Computed values

delafossite copper scandium oxide (R-3m)
functional: r2SCAN
bulk modulus: 150 GPa

4H-barium ruthenate (P63/mmc), NM calculation
functional: r2SCAN
bulk modulus: 137 GPa

rhombohedral InHgAsSe (R3m)
functional: r²SCAN+rVV10
bulk modulus: 56 GPa

orthorhombic red lead (Pbam)
functional: r2SCAN
bulk modulus: 43 GPa